Simulation summary

formula & space group & functional & result \\
\hline
monoclinic K3CeBi2S6 & C2/m, No. 12 & r²SCAN+rVV10 & spacing between the uppermost valence band and the next one of like spin 1.69 eV; separation of the valence-band edges of the two spin channels 1.71 eV \\
monoclinic KAgCrCl6 & C2, No. 5 & r²SCAN+U+rVV10 & spacing between the uppermost valence band and the next one of like spin 0.01 eV \\
triclinic CeP5O14 & - & r²SCAN+U & spacing between the uppermost valence band and the next one of like spin 0.10 eV; separation of the valence-band edges of the two spin channels 2.81 eV \\
triclinic C10H8CoN2O6V2 & P-1, No. 2 & r²SCAN+rVV10 & spacing between the uppermost valence band and the next one of like spin 0.07 eV \\
monoclinic K3Ac2PuSe6 & C2/m, No. 12 & r²SCAN+rVV10 & spacing between the uppermost valence band and the next one of like spin 0.11 eV; separation of the valence-band edges of the two spin channels 1.07 eV \\
triclinic Tl2PbMnCl6 & P-1, No. 2 & r²SCAN+U+rVV10 & spacing between the uppermost valence band and the next one of like spin 0.20 eV \\
orthorhombic FeTaO4 & Pbcn, No. 60 & r²SCAN+U & spacing between the uppermost valence band and the next one of like spin 0.00 eV \\
rhombohedral Mg3Ni3PtO8 & R-3m, No. 166 & r²SCAN+U & spacing between the uppermost valence band and the next one of like spin 0.00 eV \\
K3NpSb2Te6 & C2/m & r²SCAN+rVV10 & spacing between the uppermost valence band and the next one of like spin 0.04 eV \\
monoclinic ordered K2.5Na0.5CeS3O12 & C2/m, No. 12 & r²SCAN+U & spacing between the uppermost valence band and the next one of like spin 0.00 eV; separation of the valence-band edges of the two spin channels 2.09 eV \\
monoclinic ZnMnGe2O6 & P2_1/c, No. 14 & r²SCAN+U & spacing between the uppermost valence band and the next one of like spin 0.00 eV \\
Sr4BiPt4O11 & P-1 & DFT (r2SCAN) & spacing between the uppermost valence band and the next one of like spin 0.03 eV \\